Computed values

When substitutional tungsten on the vanadium site (site 1 of 2) in ordered Ta0.5Nb0.5VO3 in R3 (1 out of 8) is calculated with optPBE-vdW (remark: doubtful: it includes the strain energy of another functional's geometry), the energy of substitution is 2.6 eV.
We ran PET-OMat-S (machine-learned potential) on a neutral yttrium-site vacancy (5-fold site) in yttrium monocarbide in C2/m (supercell of 24 atoms, under carbon-rich conditions) and found that its ΔEf is 2.3 eV.
We ran HSE06 hybrid DFT on Sn6Se4S in C2 (remark: doubtful: it includes the strain energy of another functional's geometry) and found that its E_f is -0.2 eV atom⁻¹.
When the Mo6TaTi2(001) surface in C2/m (8.2 Å thick) is calculated with HISS, the DOS within ~0.2 eV of EF is 0.649 states/eV per atom.
When the (100) surface of Pd5Ni7 in C2/m (17.5 Å film) is calculated with r2SCAN meta-GGA, the E_surf is 1.7 J/m².
When a film with its surfaces parallel to the (001) planes of Ti3Sc (~9 Å slab cut parallel to the {0001} planes of the hexagonal parent structure) is calculated with GGA-PBEsol, the DOS within ~0.2 eV of EF is 1.499 states/eV per atom.
We ran r2SCAN meta-GGA on CuZnRh2Ti2 in C2/m and found that its average nearest-neighbor distance around Zn (CN = 12) is 2.744 Å and its average nearest-neighbor distance around Cu (CN = 12) is 2.734 Å.
When substitutional tellurium on the arsenic site (next to 4 Al) in ordered Ga0.5Al1.5NAs in P3m1 (1 out of 8) is calculated with r2SCAN meta-GGA, the DOS within ~0.4 eV of EF is 0.066 states/eV per atom.
When In8Sr in I4/mmm is calculated with DFT-LDA, the DOS within ~0.2 eV of EF is 0.433 states/eV per atom.
When NiFe2Mn in R-3m is calculated with GGA-PBEsol (remark: doubtful), the lattice constant a is 2.435 Å, the cell parameter along the c axis is 24.10 Å, the volumetric mass density is 9.069 g/cm^3, the average nearest-neighbor distance ⟨dNN⟩ is 2.428 Å and the smallest interatomic separation is 2.426 Å.
When V2CdBr6 in C2/m is calculated with PBEsol+DMFT (remark: not the ground state), the largest lasting magnetic moment of any d shell in the paramagnetic regime is 2.994 μB and the max. instantaneous d moment is 3.077 μB.
We ran BEEF-vdW on substitutional sulfur on the chlorine site in LuLiRb2Cl6 in Fm-3m (1 out of 24) and found that its total spin magnetic moment of the cell is 0.999 μB and its maximum spin magnetic moment on a single atom is 0.488 μB.